Calculated properties

When C6H20N4Si (P-1) is calculated with r2SCAN+rVV10, the electrons per atom (filled shells, N 2p) is 3.6, the band centre from the valence band top (filled shells, N 2p) is -4.24 eV, the electrons per atom (filled shells, H 1s) is 0.6, the band centre from the valence band top (filled shells, H 1s) is -5.49 eV, the electrons per atom (filled shells, Si 3p) is 1.4 and the band centre from the valence band top (filled shells, Si 3p) is -4.13 eV.

When Ba(OCN)I (Pnma) is calculated with r²SCAN, the electrons per atom (filled shells, N 2p) is 3.9, the band centre from the valence band top (filled shells, N 2p) is -2.50 eV, the electrons per atom (filled shells, I 5p) is 5.7 and the band centre from the valence band top (filled shells, I 5p) is -0.58 eV.

When Ra2InNbO6 (Fm-3m) is calculated with r²SCAN, the electrons per atom (filled shells, O 2p) is 5.1 and the band centre from the valence band top (filled shells, O 2p) is -1.58 eV.

We ran r²SCAN on LaNi3Cu9 (C2/m) and found that its electrons per atom (filled shells, Cu 3d) is 9.8 and its band centre from the Fermi level (filled shells, Cu 3d) is -3.07 eV.